Computed values

According to r²SCAN+rVV10, the Pd(001)/P4mm-PbTiO₃(001)/Pd(001) junction in short circuit (17 cation planes thick, ending in PbO, fcc Pd strained to fit the film, abrupt single-domain model) (remark: not checked against measurements) has an out-of-plane polarization in the film's middle as a share of the bulk's of 89 %. According to HSE06, a bismuth-for-silicon substitution (Bi(Si)) in beta-Si₃N₄ (spin-polarized, total moment 1 μB at charge state 0 and 0 μB at charge state -1, not the lowest-energy structure but a metastable one at charge state 0) (remark: it has rearranged away from the named sites; one charge is never the lowest (negative U); such values missed their lab check) has a relaxation energy (charge 0, from the geometry of charge -1) of 0.87 eV, a Huang Rhys factor (charge 0, from the geometry of charge -1) of 12, an effective phonon energy (charge 0, along the 0/-1 configuration coordinate) of 64 meV, a relaxation energy (charge -1, from the geometry of charge 0) of 0.95 eV, a Huang Rhys factor (charge -1, from the geometry of charge 0) of 12 and an effective phonon energy (charge -1, along the 0/-1 configuration coordinate) of 72 meV. At the optB88-vdW//r²SCAN+rVV10 level, the reaction Si-H* + PH3 → Si-PH2* + H2 on 2×1-reconstructed Si(100) with both atoms of each dimer terminated by one H apiece (A = 1.18 nm² per cell) (remark: r2SCAN+rVV10 missed its lab check on barriers) shows an activation barrier (from the adsorbed state) of 2.15 eV and a transition-state energy (relative to the separated reactants) of 1.89 eV. According to LAK + Boltzmann transport, one fluorine atom per cell adsorbed on MnP-type PtSi(010) (in-plane cell area 134 Å²) (remark: the same calculation in r2SCAN missed its lab check on pure metals) has a diffuseness 1 - p of electron scattering (share of drift momentum lost, 0 if specular) of 0.544, an added resistivity times thickness per surface of a thick film (averaged over current directions) of 15.58 μΩ cm nm, an added resistivity times thickness per surface of a thick film (current along [100]) of 16.66 μΩ cm nm, an added resistivity times thickness per surface of a thick film (current along [001]) of 14.51 μΩ cm nm, a diffuse-scattering cross-section per defect of 30.1 Å² and a rise in resistivity times thickness over the clean surface's, scaled to one defect per nm² of 8.62 μΩ cm nm. According to r²SCAN+rVV10, the reaction O-Ru(C5H5)* + N2H4 → O-Ru(NHNH2)* + CpH (co-reactant's ligand exchange; following O-H* + RuCp2 → O-Ru(C5H5)* + CpH; the grafted Ru is bonded to one O and one OH of the surface) on low-cristobalite SiO₂(101) with 4.9 single silanol groups per square nanometre (A = 1.63 nm² per surface cell) has a zero-point correction to the activation barrier (from the adsorbed state) of -0.18 eV, a zero-point correction to the transition-state energy (relative to the separated reactants) of -0.06 eV, a zero-point correction to the adsorption energy before reaction of 0.12 eV and a zero-point correction to the reaction energy (from the separated reactants to the separated products) of -0.06 eV. According to transition-state theory with Eckart tunneling on ωB97M-V//ωB97X-D3(BJ), the gas-phase reaction HfCl4 + C6H5OH → Hf(OC6H5)Cl3 + HCl (second reactant: a molecular model of a phenolic hydroxyl; surface modeled: an oxidised carbon mask, or a resist) (remark: not checked against measurements) has a log10 of the reaction probability per collision (100 °C, high-pressure limit) of -5.9, a log10 of the reaction probability per collision (200 °C, high-pressure limit) of -5.8, a log10 of the reaction probability per collision (300 °C, high-pressure limit) of -5.6 and a log10 of the reaction probability per collision (400 °C, high-pressure limit) of -5.5. At the r²SCAN level, a Zn atom (bonded to 4 O; 3.60 Å from the defect) at interstitial H (charge -1; as a hydroxyl; nearest metals Ga at 2.4 Å, Zn at 2.5 Å, Ga at 2.8 Å, Ga at 2.9 Å and In at 3.0 Å) in amorphous In-Ga-Zn oxide (In:Ga:Zn = 4:2:3) (remark: such values missed their lab check; a learned potential made the glass; it may ionize in a larger cell; metals trap two of the electrons, and in HSE06 such forms are almost never as stable as charge +1; includes a lasting rearrangement of the glass) shows a quadrupole coupling C_Q of ⁶⁷Zn of -13.5 MHz and a field-gradient asymmetry η of 0.61. At the r²SCAN on r²SCAN+rVV10 geometries level, a free-standing (001) film of 8 cation layers cut from polar orthorhombic (Pca21) HfO2 (polar axis c, with 2 × (O replaced by 2 F) on each face per 26 Å² cell, faces named by its polarization as cut) (remark: not checked against measurements; the film left that phase as it relaxed, and what it became depends on the search) shows an excess energy per surface area (mean of both faces, relative to the crystal and free HF and H2O at 0 K) of -1.635 J/m², an energy relative to the bulk monoclinic (P21/c) phase and free HF and H2O at 0 K of -272.4 meV per cation and a vacuum level at the polarization's positive face minus that at its negative face of 0.00 eV. At the PBE0-D3(BJ)//ωB97X-D3(BJ) level, the gas-phase oxidative addition MoCp2 + H2 → MoH2Cp2 (remark: the same calculation in ωB97M-V missed its lab check on transition metals' reaction enthalpies) shows a reaction enthalpy at 298 K of -114.5 kJ/mol. At the r²SCAN level, a Ga atom (neighbours O at 1.83, 1.83 and 1.84 Å; H at 1.63 Å; nearest metal Ga at 2.79 Å; 1.63 Å from the defect) at an O vacancy holding one H (charge +1; as H on metal; the missing O was bonded to 2 Ga and 2 Zn; nearest metals Ga at 1.8 Å, Zn at 2.0 Å, Ga at 2.5 Å, Zn at 2.7 Å and Zn at 2.9 Å) in a-Ga-Zn-O (cation ratio Ga:Zn = 1:1) (remark: not checked against measurements; a learned potential made the glass; without the cell's charged background, about 0.2 eV higher per unit of positive charge; with the core hole its sign may differ) shows an initial-state Ga 1s binding-energy shift (relative to its element's mean in the defect-free film) of 0.20 eV and an initial-state Ga 1s binding-energy shift (relative to the same atom without the defect) of 0.40 eV. According to B2GP-PLYP-D3(BJ)//ωB97X-D3(BJ), the gas-phase dissociative electron attachment e⁻ + furan → C4H3O⁻ (SMILES [c]1ccoc1) + H (remark: not checked against measurements) has a thermochemical threshold energy at 0 K of 3.49 eV. At the rev-vdW-DF2 with spin-orbit coupling level, monolayer SnS2 on a polar monolayer of α-In2Se3-type Ga2S3 (1×1 on 1×1 cells, the polar layer strained to fit, the polar layer's dipole towards SnS2, which lies on its fourfold side) (remark: not checked against measurements) shows a valence band offset (SnS2's edge minus the polar layer's) of -1.164 eV, a valence band edge of SnS2 relative to the vacuum below the polar layer of -8.214 eV, a conduction band offset (SnS2's edge minus the polar layer's) of -1.396 eV and a conduction band edge of SnS2 relative to the vacuum below the polar layer of -6.702 eV. At the r²SCAN ΔSCF level, a gallium–hydrogen defect pair (Ga(Hf)–Hᵢ) in ordered Hf₀.₅Zr₀.₅O₂ [Pc] (polar orthorhombic phase, Hf and Zr in alternate (001) planes, charge -2, atom: O with 1 Ga at 1.97 Å, 2 Zr at 2.16 to 2.58 Å and 1 Hf at 2.28 Å, 2.0 Å from the defect) (remark: such values missed their lab check) shows a core-level O 1s binding-energy shift (relative to the same site in the perfect crystal) of -0.48 eV, a core-level O 1s binding-energy shift (relative to the mean over O's sites in the perfect crystal) of -0.70 eV, an initial-state part of the O 1s shift (relative to the same site in the perfect crystal) of -0.25 eV and a final-state (screening) part of the O 1s shift (relative to the same site in the perfect crystal) of -0.23 eV. According to RPBE//r²SCAN+rVV10, the reaction Hf(NMe2)3* → Hf(NMe2)2* + NMe2* (further dissociation; following Hf(NMe2)4 → Hf(NMe2)3* + NMe2*; the grafted Hf is bonded to three O of the surface) on m-ZrO₂(1̄11) (clean) (A = 1.33 nm² per surface cell) (remark: not checked against measurements) has an activation barrier of 1.95 eV and a reverse barrier of 0.25 eV. According to scalar-relativistic Hartree-Fock, a free pair of neutral tungsten and lead atoms (lowest state found, impact parameter b = 0, vs. Ecm) (remark: not checked against measurements; lacks spin-orbit coupling, which matters here) has a distance of closest approach (at 1 eV) of 2.402 Å, a distance of closest approach (at 3 eV) of 2.180 Å, a distance of closest approach (at 10 eV) of 1.898 Å, a distance of closest approach (at 30 eV) of 1.622 Å and a distance of closest approach (at 100 eV) of 1.308 Å. According to r²SCAN+rVV10, SrHfO₃ with the perovskite structure (biaxially strained (110) film, ε = +2%, Pnma structure) (remark: not checked against measurements) has a theoretical band gap of 4.57 eV. According to r²SCAN+rVV10, the B₂H₆/β-Ga₂O₃(010) adsorption system, bare surface (molecular adsorption, coverage 0.73 nm⁻²) (remark: not checked against measurements; the surface is metastable, as it has a lower form; at best metastable, as a reacted form is lower in r2SCAN+rVV10) has an adsorption energy (negative if bound) of -0.76 eV. According to RPBE ΔSCF on r²SCAN+rVV10 geometries, a Cl atom (bonded to Mo, and to 2 Co of the surface; one of 2 alike) of intact adsorbed MoCl5 on bare Co(0001) (coverage 1.19 per nm²) (remark: not checked against measurements; at best metastable, as a reacted form is lower) has a core-level Cl 2p3/2 binding-energy shift (relative to Cl bonded to H in gaseous HCl, after adding the adsorbate-free surface's work function) of -3.76 eV. According to LAK on r²SCAN geometries, an O atom (bonded to 3 In and 1 Ga; 3.40 Å from the defect) at an O vacancy (charge 0; the missing O was bonded to 1 In, 1 Ga and 1 Zn; nearest metals In at 1.8 Å, Zn at 1.9 Å, Ga at 2.3 Å, In at 2.9 Å and In at 3.5 Å) in amorphous InGaZnO₄ (a-InGaZnO₄) (remark: such values missed their lab check; a learned potential made the glass) has a quadrupole coupling C_Q of ¹⁷O of 3.20 MHz. At the vdW-DF2 level, HF on the 0.25 ML fcc-O (2×2) precovered Ir(111) surface (molecular adsorption, coverage 0.98 nm⁻²) (remark: not checked against measurements; at best metastable, as a reacted form is lower in r2SCAN+rVV10) shows an adsorption energy (negative if bound) of -0.27 eV. According to transition-state theory on r²SCAN+rVV10 (no better than guessing on published processes), the initial uptake of MoCl5 after the inhibitor acetylacetone (enol) (100 Pa; a layer with a one-molecule gap in each cell wherever it stays) on clean W(110) vs. a-Si₃N₄ bearing 4.3 NH₂/nm² and 4.3 NH/nm² (10 Pa precursor partial pressure) (remark: this method missed its lab check on sticking probabilities; first steps on ideal surfaces, not a film's selectivity; one patch of a glass that a learned potential made; the slab has a lower form; this approach missed its lab check on selectivity; uptake on Si3N4 may be too high; uptake on W(110) may be too high) has a log10 of the uptake rate on W(110) over that on Si3N4 (250 °C) of 0.0, a log10 of the uptake rate on W(110) over that on Si3N4 (400 °C) of 0.1 and a log10 of the uptake rate on W(110) over that on Si3N4 (550 °C) of 7.1. At the ωB97X-D3(BJ) level, gaseous In(NMe3)⁻ (triplet, anion of: (trimethylamine)indium) (remark: more diffuse functions might bind the anion more; the ion is at best metastable) shows a Hirshfeld charge on the In atom of -0.89 e, a Hirshfeld charge on the trimethylamine ligand of -0.10 e, a Hirshfeld spin population on the In atom of 1.75 and a Hirshfeld spin population on the trimethylamine ligand of 0.25. According to DLPNO-CCSD(T)/CBS//B3LYP-D4 plus ωB97M-V/SMD solvation with no outer waters and a literature proton hydration energy, the acid–base equilibrium [Ga(C₂H₇NO)(H₂O)₄]³⁺ ⇌ H⁺ + [Ga(C₂H₇NO)(OH)(H₂O)₃]²⁺ in aqueous medium (ligand, in any protonation state: ethanolamine) (remark: the same calculation in ωB97M-V/SMD missed its lab check; the method's mean absolute error on like measurements is 4.4 log units) has a pKa at 25 °C of -3.1. According to HSE06 + Boltzmann transport with a constant mean free path, the Pd-Ga compound Pd₅Ga₃ [Pbam] (r2SCAN-optimized geometry with lattice parameters c < a < b) (remark: not checked against measurements) has a transverse orbital magnetoresistance Δρ/ρ (averaged over three axes, with field times mean free path at 100 T nm) of 2.2 %, a transverse orbital magnetoresistance Δρ/ρ (averaged over three axes, with field times mean free path at 1000 T nm) of 48 %, a longitudinal orbital magnetoresistance Δρ/ρ (averaged over three axes, with field times mean free path at 100 T nm) of 1.4 % and a longitudinal orbital magnetoresistance Δρ/ρ (averaged over three axes, with field times mean free path at 1000 T nm) of 21 %.